1. α-quartz SiO2(10-10) slab with vicinal silanols at 7.6 per nm², band of the bend of OH bonded to Si (the lower in wavenumber of 2 such; one mode per cell) at the reacting site after the step O-H* + HfCl4 → O-HfCl3* + HCl, lateral cell size 1.3 nm²: DFT-PBEsol (remark: such values missed their lab check in r2SCAN+rVV10; the product may have lower forms) harm. freq. 1055 cm^-1